Relaxed structures from a DFT study of an extra F atom in amorphous Hf41Si11N48

They can include metastable forms, forms that only their symmetry keeps from distorting, and reference structures, such as a clean host or a free molecule. Many lattices were held, and may come from another functional. Learned potentials proposed many of the starting structures, and made any amorphous part.

A cell of the glass after its guest was taken out (46 Hf, 54 N and 12 Si atoms), relaxed in r2SCAN:
112
Lattice="11.6428 -0.066 0.0391 -0.0658 11.625 0.025 0.0398 0.024 11.5305" pbc="T T T"
Si 6.975 0.889 0.036
Hf 7.061 4.859 0.034
N 4.138 9.838 0.04
N 11.318 4.171 0.055
N 4.894 6.18 0.119
N 8.746 3.768 0.419
N 8.205 6.606 0.429
N 10.271 1.343 0.614
N 8.116 10.016 0.745
Hf 10.059 5.517 0.915
N 1.887 2.006 0.997
Hf 4.087 4.388 0.993
Hf 0.358 8.005 1.169
Hf 0.401 0.669 1.551
N 7.658 1.023 1.645
Hf 1.048 3.942 1.638
N 2.498 8.18 1.568
N 6.018 8.886 1.65
N 4.716 0.406 1.923
N 0.557 6.052 1.939
Hf 8.435 8.331 1.921
Hf 9.265 2.498 2.043
Hf 5.731 6.896 2.121
Hf 3.714 9.96 2.148
N 6.064 4.563 2.167
Hf 6.035 2.234 2.405
N 2.008 11.138 2.423
N 10.451 8.001 2.538
Hf 6.772 10.785 2.482
Hf 3.116 1.59 2.68
Hf 2.569 6.561 2.841
N 9.824 4.681 2.912
N 2.759 4.286 2.962
N 7.507 6.984 3.327
Hf 7.797 4.927 3.367
N 8.382 9.742 3.59
N 7.875 2.777 3.717
N 4.48 6.815 3.717
Si 11.404 2.036 3.811
Hf 11.073 6.191 3.845
N 11.426 0.087 3.854
Hf 4.561 4.45 3.978
N 4.679 10.118 4.025
Si 1.337 11.082 4.005
N 4.715 2.309 4.094
Hf 10.374 9.445 4.18
N 6.738 0.289 4.38
N 1.427 6.569 4.574
N 2.498 0.625 4.659
N 0.952 9.549 4.757
Hf 4.706 0.423 5.043
Si 7.747 1.58 5.006
Hf 1.629 4.388 4.979
Hf 9.634 3.598 5.224
N 10.162 7.558 5.232
Hf 4.739 8.454 5.17
N 8.024 5.124 5.385
Hf 8.1 7.2 5.358
Si 1.893 8.078 5.364
Hf 7.74 10.434 5.496
N 11.248 4.816 5.702
N 3.648 4.782 5.814
N 6.735 8.638 5.997
N 9.844 10.276 6.133
Hf 10.48 0.68 6.154
Si 2.118 1.249 6.231
N 1.855 2.921 6.546
Si 4.623 6.003 6.748
N 0.807 0.34 6.883
N 3.74 1.037 6.907
Si 6.704 2.439 6.938
Hf 0.354 9.76 6.888
N 4.27 9.543 7.022
Hf 10.719 6.522 7.104
Hf 3.951 3.27 7.235
Hf 7.427 4.994 7.458
N 7.349 10.781 7.53
N 8.759 6.56 7.634
Hf 0.086 3.491 7.66
Si 9.02 2.834 7.881
Hf 3.106 8.066 8.009
Hf 6.093 9.177 8.013
N 10.756 8.415 8.148
Hf 9.203 9.944 8.247
Hf 3.585 11.118 8.313
N 0.087 5.337 8.442
N 1.784 9.852 8.45
Si 9.786 0.774 8.798
Hf 7.071 0.608 8.885
N 3.593 3.976 9.052
Hf 0.776 0.331 9.151
N 4.744 7.887 9.31
N 5.376 10.927 9.397
N 0.648 2.542 9.476
Hf 4.883 5.649 9.476
N 6.996 5.577 9.536
N 7.695 8.78 9.492
Hf 8.548 7.023 9.727
Hf 0.414 8.569 9.676
N 2.79 0.661 9.848
N 2.102 7.313 9.869
Hf 0.875 5.573 10.299
Hf 2.498 2.724 10.376
Hf 10.285 2.757 10.605
Si 5.521 2.679 10.942
N 11.1 6.977 11.051
Hf 6.456 9.725 11.098
Hf 4.382 0.237 11.226
Hf 3.633 7.912 11.197
Hf 9.416 11.324 11.246
Si 0.156 10.385 11.392
N 2.354 4.572 11.529
